- the reaction Si(CH3)2(CHCH2)* → Si(CH3)(CHCH2)* + CH3* on Cu(111): rev-vdW-DF2 (remark: this method missed its lab check) energy barrier for the surface reaction from the adsorbed initial state 1.40 eV
- amorphous In-Ga-Zn oxide (In:Ga:Zn = 3:2:1), O atom (bonded to 2 In and 2 Ga at 2.04 to 2.20 Å), defect-free, quenched sample 2: LAK on r²SCAN geometries (remark: such values missed their lab check; a learned potential made the glass) ¹⁷O NMR quadrupolar coupling parameter C_Q -2.22 MHz
- non-crystalline SiO2 with 4.1 surface OH groups per square nanometer, reaction [C2H5O]* + MoOCl4 → Cl* + [C2H5O]MoOCl3 at a full inhibitor layer of ethanol (bound by EtOH + OH* → C2H5O* + H2O; 3.4 per nm²), less one molecule per cell,, supercell area 1.45 nm², p_gas = 10 Pa: transition-state theory on r²SCAN+rVV10 (remark: not checked against measurements; one patch of a glass that a learned potential made; the slab has a lower form; with estimated vibrations) log10 of the pre-exponential factor for the reaction from the adsorbed state in s⁻¹ at 400 °C 13.2, common logarithm of the forward reaction rate coefficient (per second, from the adsorbed state) at 400 °C 2.6
- 4H-silicon carbide, O_C–V_Si center, 4H polytype, charge 0, spin 1, on the hexagonal site of C and the quasi-cubic site of Si, about Cs symmetry, nucleus: C with 3 Si at 1.82 to 1.83 Å, 3.3 Å from the atom with the most spin: hybrid DFT (HSE06) principal ¹³C hyperfine coupling constant of smallest magnitude 47.2 MHz, principal ¹³C hyperfine coupling constant of intermediate magnitude 47.8 MHz, A(¹³C) principal value (largest in magnitude) 103 MHz, core-polarization correction to the ¹³C Fermi-contact hyperfine coupling -20.9 MHz
- baddeleyite-type hafnia, N_i–N_i center, charge +2, on the O site with 3 Hf at 2.04 to 2.14 Å, atom: Hf with 7 O at 2.00 to 2.24 Å and 2 N at 2.74 to 2.82 Å, 2.7 Å from the defect: PBEsol ΔSCF on r²SCAN geometries (remark: such values missed their lab check, which had only other elements; the frozen core may make Hf's shifts 10 to 20% too large) Hf 4f XPS chemical shift relative to the defect-free host 0.61 eV
- diamond cubic Si [Fd-3m], In on Si's site next to interstitial C, charge 0, spin 1/2, about Cs symmetry, nucleus: Si with 4 Si at 2.33 to 2.36 Å, 3.16 Å from the atom with the most spin, mean of 2 alike: r²SCAN on HSE06 geometries (remark: sensitive to the k-mesh; rough, as it's sensitive to the k-mesh; the isotropic part lacks core polarization) ²⁹Si isotropic hf coupling (A_xx + A_yy + A_zz)/3 -35.5 MHz, silicon-29 dipolar hyperfine coupling constant (A∥ − A_iso)/2 -4.76 MHz
- (32-54) twin boundary in hcp ruthenium: DFT (r2SCAN) (remark: not checked against measurements) W_sep 4.80 J/m²
- indium zinc oxide (amorphous, 1 In per 5 Zn), O atom (bonded to 1 In and 3 Zn; 3.25 Å from the defect) at an O vacancy holding one H (charge +1; as H on metal; the missing O was bonded to 4 Zn; nearest metals Zn at 2.0 Å, Zn at 2.1 Å, Zn at 2.2 Å, Zn at 2.6 Å and Zn at 3.6 Å): DFT (r2SCAN) (remark: such values missed their lab check; a learned potential made the glass; includes a lasting rearrangement of the glass) ¹⁷O NMR quadrupolar coupling parameter C_Q 3.28 MHz, asymmetry η_Q of the quadrupole coupling tensor 0.49
- h-boron nitride, W_B: DD-RSH-CAM nearest-neighbour W–N distance, charge state 0 1.91 Å, W dopant offset from the lattice site at q = 0 1.28 Å, nearest-neighbour W–N distance, charge state -1 1.96 Å, W dopant offset from the lattice site at q = -1 1.40 Å, nearest-neighbour W–N distance, charge state -2 2.01 Å, W dopant offset from the lattice site at q = -2 1.41 Å
- non-crystalline TiO2 with 4.1 surface OH groups per square nanometer, dicarbonyl(methylcyclopentadienyl)(nitrosyl)molybdenum adsorbed, supercell area 1.46 nm², p_gas = 10 Pa: transition-state theory on optB88-vdW//r²SCAN+rVV10 (remark: not checked against measurements; one patch of a glass that a learned potential made) log10 of the equilibrium site occupancy (fraction of sites) by the intact molecule at 250 °C, neglecting reactions -4.3
- a shorted capacitor of polar (Pca21) Hf0.5Zr0.5O2 (001) between Mo(110) electrodes, 8 cation planes thick, ordered alloy, bcc Mo strained to fit the film, abrupt single-domain model, polarization counted from cubic fluorite, polarized from bottom to top, with one O moved from the film's outermost layer into the electrode at the top interface, one per 79 Å², neutral cell, planes counted from the interface that the polarization points away from: r²SCAN+rVV10 (remark: not checked against measurements) average atoms-in-molecules (AIM) charge per cation in cation layer 7 2.66 e, average atoms-in-molecules (AIM) charge per cation in cation layer 8 2.21 e
- zinc-blende SiGe [F-43m], vacancy of Ge, an ordered alloy, charge -1, spin 1/2, about Cs symmetry, nucleus: Ge with 4 Si at 2.40 to 2.47 Å, 5.62 Å from the atom with the most spin: r²SCAN on HSE06 geometries (remark: a lower, rearranged state exists; the state is in doubt; the ground state is unsure) Voronoi spin population of the atom 0.054 electrons
- gaseous WCl5(NCO), name: pentachloro(isocyanato)tungsten: binary-encounter-Bethe (BEB) theory on Hartree-Fock orbitals with an ωB97M-V threshold (remark: not checked against measurements; Hartree-Fock's electronic state may differ from DFT's) peak electron-impact TICS 22.3 Å², electron impact energy at maximum σ_ion 78 eV
- α-aluminum oxide, C_Al–C_O center, q = +3: DFT (r2SCAN) 2-atom average of the O net atomic charge (Bader) at 1.9 Å from the defect center -1.41 e, 2-atom average of the O net atomic charge (Bader) at 2.0 Å from the defect center -1.41 e, Bader charge of one Al atom 2.4 Å from the defect center 2.49 e, Bader charge of one O atom 2.5 Å from the defect center -1.37 e, Bader charge of one O atom 2.8 Å from the defect center -1.68 e, 2-atom average of the Al net atomic charge (Bader) at 2.9 Å from the defect center 2.50 e
- disordered RuO2 layer on Ru(0001), with 3.8 OH per nm² (a model of ruthenium's native oxide), full inhibitor layer of bis(dimethylamino)dimethylsilane (bound by SiMe2(NMe2)2 + H* → SiC4H12N* + C2H7N), 1.57 nm² cell, 1.9 molecules per nm²: RPBE//r²SCAN+rVV10 (remark: r2SCAN+rVV10 missed its lab check on layers' densities and losses; its electronic state is in doubt; one patch of a glass that a learned potential made) mean ΔE_rxn per molecule 0.05 eV, ΔE_r of re-attaching the weakest-held molecule 0.20 eV
- wurtzite-structure ZnO with 50% of its cation sites occupied by Be, 0 GPa, Zn24Be24O48 quasirandom supercell, single configuration, one polar domain: DFT (r2SCAN) (remark: not checked against measurements) piezoelectric constant e31 -0.46 C m⁻², piezoelectric constant e15 -0.23 C m⁻², e31,f -0.69 C m⁻²